KNbCl6 in P21 by PBE+D3(BJ) -> energy of formation -1.57 eV per atom
Ba2SbVO6 in Amm2, orthorhombic by r2SCAN -> energy of formation -2.56 eV per atom